Computed values

At the r2SCAN+rVV10 level, tetragonal (P42/nmc) HfO2 doped with 50 at.% Zr (cation basis) (unstressed, disorder represented by a single Hf16Zr16O64 quasirandom cell) shows a calculated band gap (counting any defect levels) of 4.8 eV.
At the r2SCAN on PBEsol geometries level, a-Ru30Al45O25 (melt-quench model) (remark: its elements have begun to separate, so it may depend on the cell's size; a learned potential made the glass) shows a rough share of the projected density of states at the Fermi level (on Ru) of 95 %, a rough share of the projected density of states at the Fermi level (on Al) of 4 % and a rough share of the projected density of states at the Fermi level (on O) of 2 %.